Within r²SCAN+rVV10 with HSE06 band edges, a film of orthorhombic NiGe (101) on tetragonal MnO2 (110) (remark: this method failed a lab check: a barrier's change between two metals on one substrate) is found to have a Schottky barrier to the conduction band of 0.39 eV and a Schottky barrier to the valence band of 1.38 eV.